r²SCAN gives tetragonal MnAuAl (space group P4/mmm) a nearest-neighbour bond length d(Mn–Al) of 2.64 Å, a nearest-neighbour bond length d(Au–Al) of 2.72 Å and a nearest-neighbour bond length d(Mn–Au) of 2.83 Å.
r²SCAN gives tetragonal sodium tetrafluorobromate(III) (NaBrF₄) (space group I4/mcm) a mh* (ab plane) of 22 m0 and a c-axis hole mass mh,c of 16 m0.
r²SCAN gives monoclinic LiAcNbN₃ (space group C2/c) a mean net atomic charge of Li from Bader analysis of 0.89 e, a mean net atomic charge of Ac from Bader analysis of 2.06 e, a mean net atomic charge of Nb from Bader analysis of 2.28 e and a mean net atomic charge of N from Bader analysis of -1.74 e.
r²SCAN gives Cs3HSe2O8 (space group C2/m) an elastic stiffness C44 of 11.6 GPa, an elastic stiffness C55 of 12.2 GPa, an elastic stiffness C66 of 11.0 GPa, an elastic stiffness C15 of 8.4 GPa, an elastic stiffness C25 of -2.5 GPa and an elastic stiffness C35 of -0.3 GPa.
r²SCAN predicts that YAuIn (space group P-62m) has a R at λ = 450 nm of 49 %, a R at λ = 550 nm of 56 %, a R at λ = 633 nm of 55 % and a R at λ = 650 nm of 55 %.
r²SCAN gives orthorhombic Hf₃Se (space group Cmcm) a R at λ = 450 nm of 49 %, a R at λ = 550 nm of 55 %, a R at λ = 633 nm of 56 % and a R at λ = 650 nm of 57 %.
r²SCAN gives tetragonal Ag₂MnInS₄ (space group I-4) a log-log slope of magnetic moment versus volume of 0.53 and a bulk modulus −V(∂P/∂V) of 61.2 GPa.
r²SCAN gives rhombohedral Mg₆PtAu₁₂ (space group R-3) a Pt 5d contribution to N(EF) in states per eV per Pt atom of 0.25 and an Au 5d contribution to N(EF) in states per eV per Au atom of 0.061.
HSE06 gives tetragonal antimony pentafluoride (SbF₅) (space group I4/m) a calculated energy band gap of 6.25 eV.
r²SCAN gives monoclinic Pd₂ZnAl₆ (space group C2/m) a lightness (L*) of 88, an a* (CIELAB colour) of 0.00, a CIE b* of 7 and a chroma C* of 7.
r2SCAN+rVV10 gives Tl3SBr (space group C2/m) an atomic volume of 31.4 Å^3/atom.
r²SCAN gives trigonal TiTaInC (space group P-3m1) an imaginary part of the dielectric constant due to interband transitions at 3 eV of 17 and an imaginary part of the dielectric constant due to interband transitions at 5 eV of 13.